DFT results

Formula & Space group & System & Functional & Result \\
\hline
LaMn$_{2}$B$_{6}$ & Immm & - & r2SCAN meta-GGA & B$_{0}$ 192 GPa \\
Ba11Sr4CaO16 & I4/mmm & (001) surface & r2SCAN meta-GGA & surface energy γ 0.44 J/m^2 \\
Na2BeB2O5 & C2/c & (001) surface & r²SCAN+rVV10 & E$_{vac}$ − E$_{CBM}$ (semilocal DFT) -0.02 eV; ionization potential (semilocal DFT) 5.70 eV \\
Sr$_{2}$ZnO$_{3}$ & C2/c & - & a learned potential, on slabs that it relaxed and DFT didn't & area-weighted surface energy of the Wulff shape (MLIP-relaxed slabs, no DFT relaxation) 1.00 J/m^2; area fraction of the dominant facet family in the Wulff shape (MLIP-relaxed slabs, no DFT relaxation) 24 %; flatness of the Wulff construction from slabs optimized with a machine-learned interatomic potential and not with DFT 1.222; equilibrium crystal shape (ECS) elongation from MLFF-relaxed slabs without DFT relaxation 1.04; sphericity Ψ of the Wulff construction from slabs optimized with a machine-learned interatomic potential and not with DFT 0.92 \\